According to PBEsol, Ge3Si2 [R-3m] (+1.5% biaxial strain in the (0001) plane) (remark: without LO-TO splitting) has a highest Γ-point phonon frequency of 456 1/cm.
At the PBEsol level, Sc7InN8 [Cmmm] (remark: without LO-TO splitting) shows a highest Γ-point phonon frequency of 631 1/cm.